crystal  case  method  r<sub>min</sub>(K–S) [Å]
one potassium atom on an unsupported 1H-MoS<sub>2</sub> monolayer with a pair of sulfur vacancies stacked directly above one another in the two faces  at the relaxed adatom position  r2SCAN+rVV10  3.48